DFT results

the elementary step MoO2Br2* → MoO2Br* + Br* on the Si-terminated (110) surface of Mo3Si at a preadsorbed Si coverage of 8.9 nm⁻² (simulation cell of 1.35 nm² in the surface plane) was studied in optB88-vdW//rev-vdW-DF2 (remark: the same calculation in rev-vdW-DF2 missed its lab check on clean surfaces' barriers), where its activation barrier from the adsorbed reactant equals 0.27 eV, its energy of the transition state relative to the gas-phase reactant equals -2.46 eV and its energy of the transition state less that on the clean surface, both relative to the gas equals 0.40 eV. Within rev-vdW-DF2, CH3C(CH3)NCHCHN* → CH3C(CH2)NCHCHN* + H* on the Al-terminated NiAl(100) surface (remark: this method missed its lab check) is found to have an activation barrier from the adsorbed reactant of 1.15 eV. Within r²SCAN+rVV10//rev-vdW-DF2, the reaction Ni(dmap)2* → Ni(dmap)* + dmap* on Ni/Si-terminated NiSi(111) precovered with 3.9 I per nm² (1.54 nm² cell, dmap: 1-dimethylamino-2-propoxide) (remark: the same calculation in rev-vdW-DF2 missed its lab check on clean surfaces' barriers) is found to have an activation barrier from the adsorbed reactant of 0.57 eV. the reaction Ru(tmm)(CO)3* → Ru(CO)3* + tmm* on Ru(10-15) precovered with 2.4 tmm per nm² (1.69 nm² cell, tmm: trimethylenemethane) was studied in RPBE//rev-vdW-DF2 (remark: a ligand is bound by another atom than usual; the barrier may be far too high, as the path may not begin at the reactant's lowest pose; the reactant is unbound in this method, so this means little), where its activation barrier from the adsorbed reactant equals 0.65 eV. Within RPBE//rev-vdW-DF2, the reaction Rh(CH2CHCH2)(CO)2* → Rh(CH2CHCH2)(CO)* + CO* on Si-terminated MnP-type RhSi(011) (axes b < a < c) precovered with 7.6 Cl per nm² (simulation cell of 1.58 nm² in the surface plane) (remark: the layer rearranges into a higher form than its reference, and a lower one may exist; the reactant is unbound in this method, so this means little; the top lies below the separated reactants or products) is found to have an activation barrier from the adsorbed reactant of -0.09 eV. the reaction Ru(dmbd)* → Ru(CH3C(CH)C(CH2)CH3)* + H* on Al/Ru-terminated RuAl(110) (dmbd: 2,3-dimethylbutadiene) was studied in RPBE//rev-vdW-DF2 (remark: the barrier may be too low, as DFT didn't follow the whole path), where its activation barrier from the adsorbed reactant equals 0.86 eV. Within rev-vdW-DF2, the reaction CH2CCH2* → CH2CCH* + H* on Hf/N-terminated HfN(100) (remark: this method missed its lab check) is found to have an activation barrier from the adsorbed reactant of 1.15 eV and an energy of the transition state relative to the gas-phase reactant of -0.84 eV. Within optB88-vdW//rev-vdW-DF2, CH3CCHCCH2(ads) → CH2CCH(ads) + CH3C(ads) on Al/Cu-terminated θ CuAl2(101) (remark: the same calculation in rev-vdW-DF2 missed its lab check; the surface itself rearranges; a much lower path may exist) is found to have an activation barrier from the adsorbed reactant of 1.77 eV. Within rev-vdW-DF2, the reaction HCOOH* → CHOH* + O* on Mo(110) precovered with 2.7 CH2CHCH2 per nm² (1.12 nm² cell) (remark: this method missed its lab check on clean surfaces' barriers) is found to have an activation barrier from the adsorbed reactant of 0.43 eV and an energy of the transition state less that on the clean surface, both relative to the gas of 0.24 eV. Within r²SCAN+rVV10//rev-vdW-DF2, the reaction CH2CH(O)CCH* → CHCCH(CH)O* + H* on Rh(100) (remark: the same calculation in rev-vdW-DF2 missed its lab check) is found to have an activation barrier from the adsorbed reactant of 0.46 eV. Within RPBE//rev-vdW-DF2, the reaction Ir(acac)(CO)2* → Ir(CH3C(O)CC(CH3)O)(CO)2* + H* on Ir(211) precovered with 7.7 O per nm² (1.82 nm² cell, acac: acetylacetonate) (remark: an adsorbed state may be short-lived; it may split as it lands; the reactant is unbound in this method, so this means little) is found to have an activation barrier from the adsorbed reactant of 1.00 eV. Within optB88-vdW//rev-vdW-DF2, the reaction W(C6H6)2* → W(cyclo[CCHCHCHCHCH])(C6H6)* + H* on W(110) (remark: the same calculation in rev-vdW-DF2 missed its lab check) is found to have an activation barrier from the adsorbed reactant of 0.68 eV and an energy of the transition state relative to the gas-phase reactant of -1.00 eV.